Formula	Space group	Case	Method	Result
Ti2O3	Immm, no. 71	zirconium incorporated on the titanium sublattice (ZrTi), 12.5% Zr doping	GFN1-xTB (tight binding)	electronic density of states near the Fermi level (within about 0.4 eV) 1.323 states/eV per atom
Hf3Ta3NbC7	P1, no. 1	neutral tantalum-site vacancy (VTa) (site 3 of 3), simulation box of 28 atoms	r2SCAN+D3(BJ)	electronic density of states near the Fermi level (within about 0.4 eV) 0.206 states/eV per atom
Rh15Ir2Pt19	Cm, no. 8	short dopant–dopant distance	PBEsol	electronic density of states near the Fermi level (within about 0.4 eV) 1.508 states/eV per atom; pair interaction energy E_int (negative values indicate attraction) -0.080 eV
Ca2Cu4Zn3Al	P-4m2	neutral Cu-on-Zn antisite (4-fold site), 30-atom cell	r2SCAN	electronic density of states near the Fermi level (within about 0.4 eV) 0.423 states/eV per atom
Ta4WCr	P4/mmm	neutral Cr vacancy, 24-atom cell	r2SCAN	electronic density of states near the Fermi level (within about 0.4 eV) 0.971 states/eV per atom
PdCuSn2	P-3m1, no. 164	-	HSE06	electronic density of states near the Fermi level (within about 0.4 eV) 0.278 states/eV per atom
Sr4Zn3Ga	Pmm2, no. 25	-	r2SCAN	electronic density of states near the Fermi level (within about 0.4 eV) 0.762 states/eV per atom
ordered Ca4As2.5P0.5	I-4, no. 82	germanium incorporated on the arsenic sublattice (GeAs) (site 1 of 2), site fraction 1/10	HSE06	electronic density of states near the Fermi level (within about 0.4 eV) 0.294 states/eV per atom